At the DFT (PBEsol) level, LiMnSeTe (Cm) (+1.5% strain applied along the [100] axis) shows a total magnetic moment per atom of 0.00 μB/atom. According to DFT (PBE), Fe5Ni3Pt2 (R-3m) has a total magnetic moment per atom of 1.76 μB/atom. At the r2SCAN meta-GGA level, CuV2O5 (Cmcm) shows a total magnetic moment per atom of 0.12 μB/atom. According to DFT (PBE), Co2SiO4 (Fd-3m) (+2% uniaxial strain along [001], other dimensions held) has a total magnetic moment per atom of 0.86 μB/atom. At the DFT (PBEsol) level, cubic Rb2MnF6 shows a total magnetic moment per atom of 0.33 μB/atom. According to DFT (PBEsol), NaCrO2 (C2/m) (+1.5% strain applied along the [001] axis) has a total magnetic moment per atom of 0.00 μB/atom. According to DFT-LDA, BaTi3O6 (P4/mmm) has a total magnetic moment per atom of 0.16 μB/atom. According to PBE+U, monoclinic double perovskite La2MnFeO6 has a total magnetic moment per atom of 0.00 μB/atom. According to PW91, Ru3Co4Ni (Amm2) has a total magnetic moment per atom of 0.70 μB/atom. At the r2SCAN meta-GGA level, SrCaNi4O8 (Pmmn) shows a total magnetic moment per atom of 0.29 μB/atom. At the HSE06 hybrid DFT level, VSiC2 (P-4m2) shows a total magnetic moment per atom of 0.25 μB/atom. At the MS2 level, MnHI (P6_3/mmc) shows a total magnetic moment per atom of 1.67 μB/atom.